Ga1 Ir3 (space group Imm2) by HSE06 → calculated bandgap energy 0.00 eV
Heusler Ni2ZrIn by r2SCAN (remark: metallic, and in good metals electrons carry most of the heat) → electronic thermal conductivity from the Wiedemann–Franz law at 300 K 16 W m⁻¹ K⁻¹, ratio of bulk modulus to shear modulus 2.62, speed of longitudinal sound waves 5.16 km/s, shear wave velocity 2.60 km/s, average acoustic velocity 2.91 km/s, Debye temp. 349 K, glass limit of κ_lat 0.93 W m⁻¹ K⁻¹
MgNi4B4 (space group P42/n) by r2SCAN → free-carrier plasma energy without interband screening 3.72 eV, lowest bare plasma energy over all polarisations 3.28 eV, ħω of the lowest plasmon 11.23 eV, quasi-static Q_LSPR (−ε_1/ε_2) at 633 nm 0.05, opaque-surface solar absorptance α_sol 40 %, T_lum (film thickness 10 nm) 27 %
Ti2Mn4Zn3C3 (space group C2/c) by r2SCAN → plasma frequency 1.17 eV, rms Fermi velocity ⟨v_F²⟩^(1/2) 1.43 ×10⁵ m/s, bulk resistivity × electron mean free path 64.3 ×10⁻¹⁶ Ω m², smallest principal plasma frequency 0.89 eV, ω_p,max 1.38 eV, ρλ product along the best axis 46.1 ×10⁻¹⁶ Ω m²